First-principles data

Task: estimate the r²SCAN+rVV10 result for C9H5Cl2NO (space group P2/c, no. 13).
Answer: electric field gradient Vzz at O 14.8 ×10²¹ V/m², quadrupole asymmetry parameter for oxygen 0.54, size of the O NMR quadrupolar coupling CQ 9.15 MHz, position of the highest-frequency peak in the oxygen NQR spectrum 2.61 MHz, electric field gradient Vzz at N -8.31 ×10²¹ V/m² and quadrupole asymmetry parameter for nitrogen 0.14

Q: What does r²SCAN+U give for Ba2 Mo1 Np1 O6 (space group I4/m, no. 87)?
A: The electric field gradient Vzz at Ba is -3.38 ×10²¹ V/m², the quadrupole asymmetry parameter for barium is 0.21, the size of the Ba NMR quadrupolar coupling CQ is 19.3 MHz, the position of the highest-frequency peak in the barium NQR spectrum is 9.72 MHz, the electric field gradient Vzz at Mo is -1.54 ×10²¹ V/m² and the quadrupole asymmetry parameter for molybdenum is 0.57.

Task: estimate the r2SCAN meta-GGA result for Hf1 P2 Pd7 (space group I4/mmm, no. 139).
Answer: electric field gradient Vzz at Hf -1.39 ×10²¹ V/m², quadrupole asymmetry parameter for hafnium 0.00, size of the Hf NMR quadrupolar coupling CQ 113 MHz, position of the highest-frequency peak in the hafnium NQR spectrum 24.3 MHz, electric field gradient Vzz at P 2.11 ×10²¹ V/m² and quadrupole asymmetry parameter for phosphorus 0.00

Q: What does r2SCAN meta-GGA give for Sc6In5Al (space group Cmmm)?
A: The electric field gradient Vzz at Al is -2.61 ×10²¹ V/m², the quadrupole asymmetry parameter for aluminum is 0.07, the size of the Al NMR quadrupolar coupling CQ is 9.27 MHz and the position of the highest-frequency peak in the aluminum NQR spectrum is 2.78 MHz.